Crystal, Space group, Case, Method, Remark, Formation energy E_f [eV]
Nb₂RhAu₂, Immm, "neutral vacant rhodium site, 35-atom cell, from the pure elements", HSE06, doubtful: it includes the strain energy of another functional's geometry, 3.99
BaMgAu₂Zn₂, C2/m, "neutral vacant zinc site, 24-atom cell, from the pure elements", MACE-MPA-0 (machine-learned potential), -, 0.74
Cu₂SnS₂Se, Cm, "neutral vacant tin site, 36-atom cell, from the pure elements", r²SCAN, -, 1.90
Ir₃RhSi₄, Pm, "neutral native iridium interstitial, 32-atom cell, from the pure elements", r²SCAN, doubtful: a label or description may not fit the structure that was computed, 3.05
AuSnSb, P3m1, "neutral vacant gold site, 27-atom cell, from the pure elements", TM, doubtful: it includes the strain energy of another functional's geometry, 0.69
Ti₃Cu, Pm3̄n, "neutral vacant titanium site, 32-atom cell, Ti-rich", PET-OMAD-S (machine-learned potential), -, 1.87
MgScNO, P4/mmm, "neutral Mg vacancy, 32-atom cell, from the pure elements", HSE06, doubtful: it includes the strain energy of another functional's geometry, 6.97
Y₂CuCo₃Ge₄, P4̄m2, "neutral vacant cobalt site (5-fold site), 30-atom cell, from the pure elements", GGA-PBEsol, -, 0.55
Sc₃In₂AlN₆, P3̄m1, "neutral aluminum-on-scandium antisite defect (site 1 of 2), 36-atom cell, from the pure elements", GGA-PBEsol, -, 1.95
Cd₃Zn₃SeTe₅, P3m1, "neutral vacant tellurium site (site 4 of 5), 36-atom cell, from the pure elements", vdW-DF, doubtful: it includes the strain energy of another functional's geometry, 0.68
Ba₂PoMnO₆, Fm3̄m, "neutral vacant polonium site, 40-atom cell, from the pure elements", GGA-PBEsol, not the ground state, 4.52
WCrMn₄, F4̄3m, "neutral tungsten-on-manganese antisite defect, 24-atom cell, from the pure elements", GGA-PBEsol, "doubtful: the cells may differ in a second way, such as a distortion that only some of them made, so their differences needn't come from the stated change", 1.45